{"formula": "Si3N4/Si(001)", "case": "N atom (bonded to 4 Si at 1.78 to 1.98 Å; 3.0 Å from the defect's centre; 1.8 Å into the amorphous Si3N4 from the interface) at an N vacancy (charge 0; spin moment 1 μB; 3.3 Å into the amorphous Si3N4 from the interface) in a stack", "xc": "PBEsol ΔSCF on HSE06 geometries", "remark": "atoms' shifts narrowly missed their lab check; one small model of the interface", "initial-state part of the N 1s shift (relative to the mean line inside the amorphous Si3N4 without the defect) [eV]": 1.77, "final-state (screening) part of the N 1s shift (relative to the mean line inside the amorphous Si3N4 without the defect) [eV]": -0.67}
{"formula": "bare Ru(0001) surface", "case": "reaction [C2H5S]* + Hf(NMe2)4 → NMe2* + [C2H5S]Hf(NMe2)3 (Hf(NMe2)4 = tetrakis(dimethylamido)hafnium) at a full inhibitor layer of ethanethiol (bound by EtSH → C2H5S* + ½ H2; 6.3 per nm²), surface cell area 1.57 nm²", "xc": "optB88-vdW//r2SCAN+rVV10", "remark": "not checked against measurements; an inhibitor lifts off the surface, over an unknown barrier; from a constrained structure, not a true saddle", "transition-state energy (relative to the separated reactants) [eV]": 3.75, "activation barrier (from the adsorbed state) [eV]": 4.53}
{"formula": "low-density amorphous InGaZnO4 (5.24 g/cm³)", "case": "In atom (bonded to 5 O; 2.75 Å from the defect) at interstitial H (charge +1; as a hydroxyl; nearest metals In at 2.6 Å, Zn at 2.6 Å, Ga at 2.7 Å, In at 2.8 Å and Zn at 2.8 Å)", "xc": "LAK on r2SCAN geometries", "remark": "such values missed their lab check, which had only other elements; a learned potential made the glass", "quadrupole coupling C_Q of ¹¹⁵In [MHz]": -204}
{"formula": "pristine Ir(111)", "case": "surface Ir atom (bonded to 9 Ir, and to Al of the adsorbate; level with the adsorbate-free surface's top heavy atom) beside intact adsorbed AlEt3, 0.98 nm⁻² coverage", "xc": "r2SCAN+rVV10", "remark": "partly dissociated, with a bond stretched by over 18%", "shortest bond length Ir-Ir [Å]": 2.65, "longest bond length Ir-Ir [Å]": 2.85, "bond length Ir-Al (to the adsorbate) [Å]": 2.43}
{"formula": "dissociation of adsorbed CH2 into adsorbed CH and H on the Al/Sc-terminated Al3Sc(111) surface", "xc": "rev-vdW-DF2", "remark": "this method missed its lab check", "activation barrier from the adsorbed reactant [eV]": 1.29}
{"formula": "Ta", "sg": "Im-3m", "case": "bound vacancy–fluorine pair, F neighboring 5 Ta, incl. vacancy formation, μ_F from HF with H2 as product", "xc": "RPBE on rescaled r2SCAN geometries", "remark": "not checked against measurements", "solution energy (without zero-point energy) [eV]": 2.62, "solution energy (with zero-point energy from r2SCAN) [eV]": 2.56}
{"formula": "the reaction SiHF* → SiH* + F* on Si-terminated CoSi2(111)", "xc": "rev-vdW-DF2", "remark": "this method missed its lab check", "activation barrier from the adsorbed reactant [eV]": 0.97}
{"formula": "LaRh3Si2", "sg": "P6/mmm", "xc": "hybrid DFT (HSE06)", "remark": "not checked against measurements; the lattice has imaginary phonons at 295 K in one or more functionals", "Fermi surface area summed over both spins [Å⁻²]": 16.1, "mean Fermi velocity [×10⁵ m/s]": 9.83, "density of states at the Fermi level [states/(eV atom)]": 0.178}
{"formula": "reaction in which H2O2 in water oxidizes the gallium–phosphorus bond of the GaP model cluster Ga(OH)2(H2O)-PH2", "case": "with 3 more explicit water molecules and 1 mol dm⁻³ etchant, oxidation in more than one step, not the most favourable route found", "xc": "ωB97M-V/C-PCM//B3LYP-D4", "remark": "this method missed its lab check; probably too high, as this functional overestimates saddles with a long O-O bond; the metal has fewer neighbors than in many solids, so may react far more easily than its film; the metal may hold too few waters; ωB97M-V's barriers on metals are below measured ones", "Gibbs energy barrier at 25 °C (largest rise from the reactants or any minimum reached first) [kJ/mol]": 126.1}
{"formula": "polar o-HfO2 co-doped with cation-site Al (6.25%) and anion-site F (3.12%)", "case": "relaxed lattice parameters and positions (zero stress), one Hf30Al2O62F2 SQS, no configurational averaging", "xc": "DFT (PBEsol)", "remark": "not checked against measurements", "mean optical permittivity": 4.97}
{"formula": "reaction in which Br2 in water oxidizes the germanium–tellurium bond of the GeTe model cluster GeH2(OH)-TeGeH3", "case": "stepwise oxidative pathway, 1 M etchant, 3 added explicit waters", "xc": "PBE0-D3(BJ)/SMD//B3LYP-D4", "remark": "this method missed its lab check; rough, as its top isn't a saddle", "Gibbs energy barrier at 25 °C (largest rise from the reactants or any minimum reached first) [kJ/mol]": 23.0, "log10 of the Eyring rate per bond in s⁻¹ (25 °C, 1 mol/L of etchant)": 8.8}
{"formula": "SiC", "sg": "P63mc", "case": "4H polytype, in shear on (11-22) along [-1-123], other stresses relaxed", "xc": "DFT (r2SCAN)", "distance between the Si-C neighbours that the load stretches most (at 0% shear strain) [Å]": 1.885, "distance between the Si-C neighbours that the load stretches most (at 1.4% shear strain) [Å]": 1.887, "distance between the Si-C neighbours that the load stretches most (at 3.5% shear strain) [Å]": 1.892, "distance between the Si-C neighbours that the load stretches most (at 7% shear strain) [Å]": 1.900, "distance between the Si-C neighbours that the load stretches most (at 10.5% shear strain) [Å]": 1.911, "distance between the Si-C neighbours that the load stretches most (at 14% shear strain) [Å]": 1.923}